First-principles data

With r2SCAN, we obtain for Nb$_{3}$SiC in Cmcm, no. 63 a formation energy from the elements of -0.71 eV/atom.